First-principles data

PET-OMAD-S (machine-learned potential) predicts that the point defect Cdᵢ⁰ in Cd₅HgS₃Se₃ (P3m1, No. 156) (pure-element reservoirs, 36-atom supercell) has a formation energy E_f of 1.00 eV.
DFT (r2SCAN) predicts that a neutral Au-on-Ag antisite (site 1 of 2) in Au12Ag3Ga (P4/mmm) (32-atom cell, from the pure elements) has a formation energy E_f of 0.24 eV.
DFT (r2SCAN) predicts that the point defect Bᵢ⁰ in Ca₄Cu (P1̄, No. 2) (30-atom cell, Cu-rich growth conditions) has a formation energy E_f of 0.77 eV.
PET-MAD-S 1.6 (machine-learned potential) gives the point defect V_Sn⁰ in Ag₂SnSb (P2₁/m, No. 11) (pure-element reservoirs, 32-atom supercell) a formation energy E_f of 0.37 eV.
DFT (PBEsol) predicts that a neutral V vacancy (next to 12 V and 2 Zn) in V8Zn (I4/mmm) (27-atom cell, Zn-rich) has a formation energy E_f of 2.56 eV.
DFT (PBEsol) predicts that the point defect Sc_In⁰ in Sc₄In₂AlN₇ (C2/m, No. 12) (pure-element reservoirs, 42-atom supercell) has a formation energy E_f of -4.63 eV.
MACE-MPA-0 (machine-learned potential) gives a neutral Ca-on-Ba antisite in Ba2CaRuO6 (I4/m) (30-atom cell, from the pure elements) (remark: not the ground state) a formation energy E_f of 0.43 eV.
PET-OMAD-S (machine-learned potential) gives the point defect V_Pd⁰ (next to 2 Ge and 10 Pd) in Pd₈Ge (I4/mmm, No. 139) (27-atom cell, Pd-rich growth conditions) a formation energy E_f of 0.97 eV.
MS1 predicts that a neutral V-on-In antisite in V6MnIn (Pm-3) (32-atom cell, from the pure elements) (remark: doubtful: it includes the strain energy of another functional's geometry) has a formation energy E_f of -0.86 eV.
r2SCAN+D3(BJ)-ATM predicts that a neutral Cl vacancy in a sheet of AgBrCl (36-atom cell, from the pure elements) (remark: doubtful: it includes the strain energy of another functional's geometry) has a formation energy E_f of 0.98 eV.
DFT (r2SCAN) predicts that a neutral Cd vacancy (next to 6 Te) in Pb6Cd2SeTe7 (Pm) (32-atom cell, from the pure elements) (remark: doubtful) has a formation energy E_f of 1.77 eV.
DFT (PBEsol) predicts that the point defect In_Sc⁰ (site 2 of 2) in Sc₃InAl₂N₆ (C2/m, No. 12) (pure-element reservoirs, 36-atom supercell) has a formation energy E_f of 4.83 eV.